Calculated properties

According to r2SCAN-D4//ωB97X-D3(BJ), the gas-phase dissociative electron attachment e⁻ + Ti(C5Me5)(OMe) → Ti(OMe)⁻ + C5Me5 (remark: not checked against measurements) has a thermochemical threshold energy at 0 K of 3.62 eV.
At the PBE0-D3(BJ)//ωB97X-D3(BJ) level, the gas-phase dissociative electron attachment e⁻ + Co(MeCp)H → CoH + MeCp⁻ (remark: not checked against measurements) shows a thermochemical threshold energy at 0 K of 1.63 eV.
At the CCSD(T)//ωB97X-D3(BJ) level, the gas-phase DEA reaction WCl(OH) + e⁻ → W(OH) + Cl⁻ (remark: not checked against measurements; a ground state's spin is unsure) shows a thermochemical threshold energy at 0 K of 1.25 eV.
According to ωB97M-V//ωB97X-D3(BJ), the gas-phase dissociative ionization e⁻ + PhEt → Ph + C2H5⁺ + 2 e⁻ (parent molecule: ethylbenzene) has a thermochemical threshold energy at 0 K of 12.34 eV.
According to r2SCAN-D4//ωB97X-D3(BJ), electron-impact production of Cl⁺ from gaseous GaCl with neutral Ga and 2 free electrons in the final state (remark: not checked against measurements) has a thermochemical threshold energy at 0 K of 17.83 eV.
According to CCSD(T)//ωB97X-D3(BJ), the gas-phase dissociative ionization e⁻ + n-C6H14 → CH3CH2CH2CH2CH2⁺ (rearranged) + CH3 + 2 e⁻ (parent molecule: hexane) has a thermochemical threshold energy at 0 K of 10.74 eV.
According to B2GP-PLYP-D3(BJ)//ωB97X-D3(BJ), the gas-phase dissociative electron attachment e⁻ + MoCl5(NHMe) → MoCl5⁻ + NHMe (remark: not checked against measurements) has a thermochemical threshold energy at 0 K of -2.08 eV.
At the B2GP-PLYP-D3(BJ)//ωB97X-D3(BJ) level, the gas-phase dissociative electron attachment e⁻ + Si(iPr)Cl3 → SiCl3⁻ + iPr (remark: not checked against measurements) shows a thermochemical threshold energy at 0 K of 0.84 eV.
At the CCSD(T)//ωB97X-D3(BJ) level, the gas-phase dissociative electron attachment e⁻ + SiH2(OH)2 → SiH(OH)2⁻ + H (remark: not checked against measurements) shows a thermochemical threshold energy at 0 K of 2.91 eV.
According to PBE0-D3(BJ)//ωB97X-D3(BJ), the gas-phase dissociative ionization e⁻ + YI2(OH) → YI(OH)⁺ + I + 2 e⁻ (remark: not checked against measurements) has a thermochemical threshold energy at 0 K of 9.94 eV.
According to ωB97M-V//ωB97X-D3(BJ), the gas-phase dissociative electron attachment e⁻ + MoO2Br → MoOBr⁻ + O (remark: not checked against measurements; a ground state's spin is unsure) has a thermochemical threshold energy at 0 K of 4.48 eV.
At the CCSD(T)//ωB97X-D3(BJ) level, the gas-phase dissociative electron attachment e⁻ + MeNHNH2 → NH2NHCH2 + H⁻ (parent molecule: methylhydrazine) (remark: not checked against measurements) shows a thermochemical threshold energy at 0 K of 3.22 eV.
At the ωB97M-V//ωB97X-D3(BJ) level, the gas-phase dissociative ionization e⁻ + AlCl(SH) → AlCl + SH⁺ + 2 e⁻ (remark: not checked against measurements) shows a thermochemical threshold energy at 0 K of 12.23 eV.
At the r2SCAN-D4//ωB97X-D3(BJ) level, the InH₂⁻ + Br dissociation channel of electron attachment to an isolated InH₂Br molecule (remark: not checked against measurements) shows a thermochemical threshold energy at 0 K of 2.37 eV.
At the r2SCAN-D4//ωB97X-D3(BJ) level, the gas-phase ion-pair formation e⁻ + ReO(NMe2) → ReO⁻ + NMe2⁺ + e⁻ (remark: not checked against measurements; a ground state's spin is unsure; the ion is taken intact, though it has a lower isomer) shows a thermochemical threshold energy at 0 K of 11.11 eV.
According to B2GP-PLYP-D3(BJ)//ωB97X-D3(BJ), electron-impact ion-pair formation from gas-phase Rh(SiH₃)(CO)₄ yielding Rh(CO)₄⁺ and SiH₃⁻ (remark: not checked against measurements) has a thermochemical threshold energy at 0 K of 8.46 eV.
At the r2SCAN-D4//ωB97X-D3(BJ) level, the gas-phase dissociative ionization e⁻ + NHEt → C2H5⁺ + NH + 2 e⁻ (parent molecule: ethylaminyl radical) (remark: not checked against measurements) shows a thermochemical threshold energy at 0 K of 11.50 eV.
According to PBE0-D3(BJ)//ωB97X-D3(BJ), the gas-phase dissociative electron attachment e⁻ + SnCl3(acac) → SnCl3 + acac⁻ (acac: acetylacetonato) (remark: not checked against measurements) has a thermochemical threshold energy at 0 K of 0.27 eV.
According to r2SCAN-D4//ωB97X-D3(BJ), the gas-phase ion-pair formation e⁻ + In(acac) → In⁺ + acac⁻ + e⁻ (acac: acetylacetonato) (remark: not checked against measurements) has a thermochemical threshold energy at 0 K of 7.07 eV.
At the PBE0-D3(BJ)//ωB97X-D3(BJ) level, the electron-induced dipolar dissociation of gaseous PHF₂ into H⁻ and PF₂⁺ (remark: not checked against measurements) shows a thermochemical threshold energy at 0 K of 11.44 eV.
According to r2SCAN-D4//ωB97X-D3(BJ), the reaction Sc(NH₂)₃(g) + e⁻ → Sc(NH₂)₂⁻(g) + NH₂(g) (remark: not checked against measurements) has a thermochemical threshold energy at 0 K of 3.75 eV.
At the CCSD(T)//ωB97X-D3(BJ) level, the WF₃Cl + F⁺ + 2e⁻ channel in the electron ionization of gas-phase WF₄Cl (remark: not checked against measurements; a ground state's spin is unsure) shows a thermochemical threshold energy at 0 K of 22.08 eV.
According to PBE0-D3(BJ)//ωB97X-D3(BJ), the RuOF₂ + F⁺ + 2e⁻ channel in the electron ionization of gas-phase RuOF₃ (remark: not checked against measurements) has a thermochemical threshold energy at 0 K of 20.50 eV.
According to PBE0-D3(BJ)//ωB97X-D3(BJ), the gas-phase dissociative electron attachment e⁻ + SnEtCl → SnEt + Cl⁻ (remark: not checked against measurements) has a thermochemical threshold energy at 0 K of 0.46 eV.